Calculations on Pd3Cu2Au3 [Immm] with r²SCAN yield a maximum ρλ over the transport axes of 18.6 ×10⁻¹⁶ Ω m². Calculations on epsilon-Lu2S3 with r²SCAN yield an average QTAIM atomic volume of Lu of 14.0 Å^3 and an average QTAIM atomic volume of S of 30.1 Å^3. Calculations on Mg13Fe [C2/m] with r²SCAN yield a Fe-site Vzz of 1.90 ×10²¹ V/m² and an asymmetry parameter of the electric field gradient at Fe of 0.68. With r²SCAN, we obtain for pyrochlore Nd2Zr2O7 an average QTAIM atomic volume of Nd of 16.4 Å^3, an average QTAIM atomic volume of Zr of 10.1 Å^3 and an average QTAIM atomic volume of O of 14.3 Å^3. With r²SCAN, we obtain for ZrWMn [Imma, #74] a Zr-site Vzz of -2.19 ×10²¹ V/m², an asymmetry parameter of the electric field gradient at Zr of 0.81, a Zr quadrupolar coupling constant CQ (absolute value) of 9.32 MHz, a highest nuclear quadrupole resonance frequency of zirconium of 2.54 MHz, a W-site Vzz of 9.90 ×10²¹ V/m² and an asymmetry parameter of the electric field gradient at W of 0.41. With r²SCAN, we obtain for CmBS3 [Pna21, #33] a Cm-site μ_spin magnitude (incl. SO coupling) of 6.59 μB. With r²SCAN, we obtain for Gd2BiAuO6 [P-1, #2] a CBM effective mass of 0.86 m₀. Calculations on ScCu4Ga2 [R-3m, #166] with r²SCAN yield a plasma energy ħω_p of 5.37 eV, a vF,rms of 5.59 ×10⁵ m/s, an electrical resistivity times electron MFP of 10.5 ×10⁻¹⁶ Ω m², a lowest plasma frequency ωp of 4.45 eV, a maximum plasma frequency of 5.78 eV and a ρλ along the most favorable axis of 9.40 ×10⁻¹⁶ Ω m². With r²SCAN+rVV10, we obtain for CsUTe2Cl [P21/m, #11] a hole mass along the b-axis of 3.1 m₀. Calculations on CaGaI3 [C2/m, #12] with r²SCAN+rVV10 yield a cell volume per atom of 39.3 Å3/atom. With r²SCAN+rVV10, we obtain for Na6AtBr5 [C2/m, #12] an At 6p orbital occupancy per atom of 5.7, a barycentre of the filled part of the At 6p band referenced to the valence band edge Ev of -0.47 eV, a Br 4p orbital occupancy per atom of 5.7 and a barycentre of the filled part of the Br 4p band referenced to the valence band edge Ev of -1.57 eV. With r²SCAN, we obtain for LaPd2In [P63/mmc, #194] a N(EF) of 0.49 per eV per atom.